First-principles data

At the r²SCAN+rVV10 level, Ti₂SbTe₂ (R-3m) shows a plasma frequency ω_p of 2.37 eV, a square root of the mean-square Fermi velocity of 2.96 ×10⁵ m/s, an interconnect figure of merit ρλ of 27.8 ×10⁻¹⁶ Ω m², a minimum plasma frequency of 1.06 eV, a Drude plasma energy (maximum over directions) of 2.81 eV and a resistivity–mean free path product along the best axis of 19.8 ×10⁻¹⁶ Ω m². At the r2SCAN level, Al₂MnTi (P4/mmm) shows a plasma frequency ω_p of 4.85 eV, a square root of the mean-square Fermi velocity of 4.88 ×10⁵ m/s, an interconnect figure of merit ρλ of 10.7 ×10⁻¹⁶ Ω m², a minimum plasma frequency of 4.68 eV, a Drude plasma energy (maximum over directions) of 4.93 eV and a resistivity–mean free path product along the best axis of 10.5 ×10⁻¹⁶ Ω m².